First-principles data

| Formula | Space group | System | Theory | Remark | Hole mass (harmonic mean over directions) [m_e] |
|---|---|---|---|---|---|
| C18H10S4 | P-1 | at 4 GPa | r2SCAN+D3(BJ) | doubtful | 0.807 |